Simulation summary

AM05 gives ScGa4AlAs6 [P3m1] (remark: doubtful: it includes the strain energy of another functional's geometry) a formation energy of -0.41 eV/atom. PBEsol predicts that Al$_5$N$_6$Sc [P31m] has a formation energy of -1.53 eV/atom. r²SCAN+rVV10 gives AuCuNi$_4$Sn$_2$ [Amm2] a formation energy of -0.07 eV/atom. PBEsol predicts that S$_2$SeSn$_4$Te [P4mm] has a formation energy of -0.38 eV/atom. PBEsol gives BiCuS$_4$Zr [Imma] a formation energy of -0.87 eV/atom. MS2 gives CaInMgSc [F$\bar{4}$3m] a formation energy of -0.27 eV/atom. WC gives Cu$_2$In [Fd$\bar{3}$m] a formation energy of -0.03 eV/atom. In experiments on Cu2In (η, P63/mmc), the formation enthalpy is -24 kJ/mol. PBEsol predicts that BeMg$_3$N$_2$O [P4/mmm] has a formation energy of -1.38 eV/atom. MACE-MPA-0 (machine-learned potential) gives ScTiFe2Re2 [Imm2] a formation energy of -0.22 eV/atom. WC gives MnSc2O [R3m] (remark: doubtful: it includes the strain energy of another functional's geometry) a formation energy of -1.36 eV/atom. vdW-DF2 gives Ba$_3$N$_2$OZn [P4/mmm] a formation energy of -1.51 eV/atom. PET-OMat-S (machine-learned potential) predicts that Al2B [P-3m1] has a formation energy of 0.02 eV/atom. MACE-MPA-0 (machine-learned potential) predicts that Rb2PdP2 [Cmcm] has a formation energy of -0.53 eV/atom. HSE06 gives PtZn [P4/nmm] (remark: doubtful: it includes the strain energy of another functional's geometry) a formation energy of -0.45 eV/atom. optB88-vdW gives Ti2SnPtS8 [P3m1] (remark: doubtful: it includes the strain energy of another functional's geometry) a formation energy of -0.99 eV/atom. MACE-MPA-0 (machine-learned potential) predicts that Ag$_3$AlB$_8$ [P6/mmm] has a formation energy of 0.32 eV/atom. LAK gives Ir$_2$Si [Fm$\bar{3}$m] a formation energy of -0.58 eV/atom. HSE06 gives Co$_4$Ge$_2$Ni$_3$ [P$\bar{3}$m1] (remark: doubtful) a formation energy of -0.19 eV/atom. BEEF-vdW predicts that Pt4Pd3In [I4/mmm] has a formation energy of -0.21 eV/atom. PET-OMAD-S+D3(BJ) (machine-learned potential) predicts that Ag2GaBTeSe3 [P1] has a formation energy of -0.12 eV/atom. PET-OMat-S (machine-learned potential) gives Ti3Ge [I4/mmm] a formation energy of -0.39 eV/atom. PBEsol gives Al$_4$CuIr$_2$Pt [P4mm] a formation energy of -0.75 eV/atom. r²SCAN+SOC gives HfPt$_2$Zn [P4/mmm] a formation energy of -0.77 eV/atom. PBEsol+D3 gives Br$_6$CsLiTe [P312] a formation energy of -1.32 eV/atom.